* gaseous RuF2(OH), name: difluoro(hydroxo)ruthenium: ωB97M-V//ωB97X-D3(BJ) GS spin multiplicity 4
* Sr impurity replacing Hf at the 180° DW on (010) in the polar o-phase (Pca2_1) of HfO2, Pbca-type wall (tetragonal X2⁻ mode changes sign, polar layers in register), net charge -2, defect at fractional position (0, 0, 0) of the nonpolar parent, wall area 53 Å² per defect, wall migration by the shift-across path (O crosses the cation plane): r2SCAN+rVV10 (remark: not checked against measurements) pristine-wall migration barrier for the same area of wall 0.826 eV
* monoclinic HfO2 (#14), C_i center, charge +1, C1 symmetry, local vibrational mode: the 2nd highest of 2, an asymmetric O-C-O stretch: PBEsol at r2SCAN's lattice (remark: its lab check passed, but had no case like this) harmonic vibrational wavenumber 898 cm^-1
* LiMo6S8 (R-3), r2SCAN structure: PBEsol + Boltzmann transport with a constant mean free path (remark: not checked against measurements) transverse ordinary magnetoresistance Δρ/ρ0 (three-axis mean, B × mean free path = 100 T·nm) 2.4 %, transverse ordinary magnetoresistance Δρ/ρ0 (three-axis mean, B × mean free path = 1000 T·nm) 52 %, longitudinal orbital MR ratio [ρ(B) − ρ(0)]/ρ(0) at Bℓ = 100 T nm, three-axis mean 1.6 %, longitudinal orbital MR ratio [ρ(B) − ρ(0)]/ρ(0) at Bℓ = 1000 T nm, three-axis mean 32 %
* OH-terminated α-quartz SiO2(0001) with 9.7 OH nm⁻² as geminal silanols, C atom (in C12H33N4Zr; bonded to 3 H and C; C-C 1.52 Å; one of 3 alike) of reacted Zr(NEtMe)4 (turned into C12H33N4Zr (with H from the slab, on O)), surface coverage 0.70 nm⁻²: HSE06 ΔSCF on r2SCAN+rVV10 geometries (remark: not checked against measurements; other products may be lower) core-level C 1s binding-energy shift (relative to C bonded to 3 H and C in gaseous Zr(NEtMe)4) -0.07 eV
* IrSb (#194), at the r2SCAN equilibrium geometry: LAK + Boltzmann transport with a constant mean free path (remark: the same calculation in r2SCAN missed its lab check; the lattice has imaginary phonons at 295 K in one or more functionals; a component's sign depends on the scattering that is assumed) low-field Hall coefficient R0 for H ∥ a at T = 295 K -0.256 ×10⁻¹⁰ m³/C, RH (ordinary, B → 0, B ∥ c, T = 295 K, negative if electron-like) 1.10 ×10⁻¹⁰ m³/C, ordinary Hall effect (OHE) coefficient averaged over orientations at 295 K (weak field, negative for electrons) 0.197 ×10⁻¹⁰ m³/C
* otherwise H-terminated Si(110), reaction Si2H6(g) → SiH3* + SiH3* (dissociative adsorption; SiH3 goes to the Ge atom and SiH3 to the Si atom) at two bonded surface atoms (bare Si and bare Ge), surface cell area 1.25 nm²: transition-state theory on HSE06-D3(BJ)//r2SCAN+rVV10 (remark: r2SCAN+rVV10 missed its lab check on barriers) log10 of the rate in s⁻¹ per unoccupied site for gas-phase reactant at 1 Torr crossing the barrier at 400 °C 1.7, log10 of the rate in s⁻¹ per unoccupied site for gas-phase reactant at 1 Torr crossing the barrier at 600 °C 1.6, log10 of the rate in s⁻¹ per unoccupied site for gas-phase reactant at 1 Torr crossing the barrier at 800 °C 1.7, log10 of the rate in s⁻¹ per unoccupied site for gas-phase reactant at 1 Torr crossing the barrier at 1000 °C 1.7, log k (base 10, s⁻¹) referenced to the adsorbed state, T = 400 °C 8.3, log k (base 10, s⁻¹) referenced to the adsorbed state, T = 600 °C 9.1
* electron-impact fragmentation of BH(OH)2 gas into the positive ion BH(OH)⁺ and the negative ion OH⁻: B2GP-PLYP-D3(BJ)//ωB97X-D3(BJ) (remark: not checked against measurements) thermodynamic threshold energy at 0 K 11.49 eV
* clean AlAs(110), band of the Al-As stretch of AsH bonded to Al and C (mixed with the motion of the slab's own bonds; one mode per cell) at the reacting site after the step AsH2C(CH3)3(g) → AsHC(CH3)3* + H* (at two bonded surface atoms (bare Al and bare As)), 1.4 nm² supercell: GGA-PBEsol (remark: not checked against measurements; the product may have lower forms; rough, from few k-points) sum of the two in-plane components of the infrared intensity per cell 17 km/mol
* clean W(110) surface, C atom (bonded to 2 C, and to 3 W of the surface; one of 2 alike) of intact adsorbed 3-hexyne, surface coverage 0.88 nm⁻²: r2SCAN ΔSCF on r2SCAN+rVV10 geometries (remark: not checked against measurements) core-level C 1s binding-energy shift (relative to C bonded to 2 C in gaseous hexyne, after adding the adsorbate-free surface's work function) -0.84 eV, initial-state part of the C 1s shift (relative to C bonded to 2 C in gaseous hexyne, after adding the adsorbate-free surface's work function) 2.54 eV, final-state (screening) part of the C 1s shift (relative to C bonded to 2 C in gaseous hexyne, after adding the adsorbate-free surface's work function) -3.38 eV
* reaction OAc(g) + e⁻ → CH3CO⁻(g) + O(g), parent molecule: the neutral radical of the acetato ligand: CCSD(T)//ωB97X-D3(BJ) (remark: not checked against measurements) thermodynamic threshold energy at 0 K 3.88 eV
* a-Al2O3 with a surface OH coverage of 7.2 per nm², reaction SiMe3Cl → SiC3H9* + Cl* (SiMe3Cl = chlorotrimethylsilane), 1.11 nm² surface unit cell: HSE06-D3(BJ)//r2SCAN+rVV10 (remark: r2SCAN+rVV10 missed its lab check on barriers; one patch of a glass that a learned potential made; the slab has a lower form) activation energy from the adsorbed state 0.82 eV, transition-state energy referenced to the reactants at infinite separation -0.03 eV
* amorphous InGaZnO4, O atom (bonded to 2 In and 2 Zn; 2.97 Å from the defect) at an O vacancy holding one H (charge -1; as H on metal; the missing O was bonded to 1 In, 1 Ga and 1 Zn; nearest metals In at 1.8 Å, Zn at 1.9 Å, Ga at 2.1 Å, In at 2.7 Å and In at 3.5 Å): r²SCAN (remark: not checked against measurements; a learned potential made the glass; it may ionize in a larger cell; metals trap two of the electrons, and in HSE06 such forms are almost never as stable as charge +1; without the cell's charged background, about 0.2 eV higher per unit of positive charge; with the core hole its sign may differ) initial-state O 1s binding energy relative to the average for oxygen in the defect-free film -0.60 eV, O 1s binding energy shift without final-state effects, relative to the same atom in the absence of the defect -0.14 eV
* flake-C13 adsorbed on Mo(321), flake-C13: three fused rings of six bare carbon atoms, around one that they share: optB88-vdW//rev-vdW-DF2 (remark: the same calculation in rev-vdW-DF2 missed its lab check) formation energy (reference species: CH4(g), H2(g)) 17.38 eV
* CrB-type ZrAl: HSE (remark: not checked against measurements) (ρ₀λ)_a, constant mean free path 7.31 ×10⁻¹⁶ Ω m², product of bulk resistivity and electron mean free path for current along b, with constant mean free path 23.3 ×10⁻¹⁶ Ω m², c-axis ρ₀λ figure of merit in the constant-mean-free-path approximation 21.5 ×10⁻¹⁶ Ω m², direction-averaged ρ₀λ product (constant mean free path approximation) 13.3 ×10⁻¹⁶ Ω m²
* Si vacancy near the interface of coherently strained Si0.75Ge0.25 on a Si(001) substrate, 3.4 Å into the Si from interface 1, at a site bonded to 4 Si, Fermi level at the VBM of Si0.75Ge0.25, against Si: HSE (remark: one site in one model; a nearby site is lower; a lower state of another sort isn't counted; not checked against measurements) formation energy (q = 0) 4.24 eV
* initially bare Si(100), with buckled dimers (p(2×2)), after adsorbing 1.7 H per nm², 1.18 nm² cell: r2SCAN+rVV10 (remark: from a provisional projection) avg. ICOHP (Si–Si back bonds, intact), before modification, surface Si binding 1 added H -5.59 eV, ⟨ICOHP⟩ of intact Si–Si backbonds, after modification, surface Si with 1 added H -5.32 eV
* Ir (#225), helium interstitial at an edge dislocation with Burgers vector b = 1/2⟨110⟩, dislocation with b = 1/2⟨110⟩ lying along ⟨112⟩ in the (111) slip plane, defect–image distance 9.4 Å along the line: GGA-PBEsol shortest interatomic distance to He at the core 1.82 Å, Löwdin charge on He at the dislocation core 0.12 e, distance r from the core center, most stable site 2.9 Å, percentage excess in Voronoi volume at its preferred site in the pristine core 5.4 %
* hydroxylated bixbyite In2O3(111), with 3.4 bridging OH per nm², after adsorbing 3.4 HCl per nm², 1.78 nm² cell: r2SCAN+rVV10 (remark: a rebuilt layer, which a real surface needn't reach; from a provisional projection) mean ICOHP in the starting surface of the oxygen–indium back bonds that remain intact, surface O subsequently bonded to 1 added H -3.93 eV, avg. ICOHP (O–In back bonds, intact), after modification, surface O bound to 1 added H -2.85 eV
* zincblende BP, Ni_i center: DD-RSH-CAM (remark: a lower state may be missing; a further charge may be stable; this method missed its lab check) q_max (stable charge states) 1 e, lowest stable defect charge state 0.00 e
* reaction Pt(CH3)3(Cp)* → Pt(cyclo[CCHCHCHCH])(CH3)3* + H* on Si-terminated PtSi(011) (axes b < a < c): optB88-vdW//rev-vdW-DF2 (remark: this method puts whole depositions too far uphill) reaction energy for separately adsorbed reactants and products -1.61 eV
* amorphous In-Ga-Zn-O (In:Ga:Zn = 1:4:1), In atom (bonded to 5 O; 2.62 Å from the defect) at interstitial H (charge +1; as a hydroxyl; nearest metals Ga at 2.4 Å, Ga at 2.6 Å, In at 2.6 Å, Ga at 2.8 Å and Ga at 2.9 Å): r²SCAN (remark: such values missed their lab check, which had only other elements; a learned potential made the glass; includes a lasting rearrangement of the glass) ¹¹⁵In nuclear quadrupole coupling constant (C_Q) 227 MHz, quadrupolar asymmetry parameter ηQ 0.38
* gas-phase reaction BEt3 → BHEt2 + C2H4: r2SCAN-D4//ωB97M-V (remark: the same calculation in ωB97M-V missed its lab check; the saddle lies below the separated products) enthalpy of activation at 298 K (one step) 132.7 kJ mol⁻¹
* wurtzite-type ZnO with Mg substituting 25% of the cations in c-axis-oriented columns, no applied stress or strain, Zn36Mg12O48 cell, mono-domain: LDA (remark: the same calculation in r2SCAN+rVV10 missed its lab check) 33 component of the piezoelectric strain tensor d 13.4 pm/V, 31 component of the piezoelectric strain tensor d -6.4 pm/V, 15 component of the piezoelectric strain tensor d -12.6 pm/V, effective piezoelectric coefficient d33,f of a clamped film along c 6.44 pm/V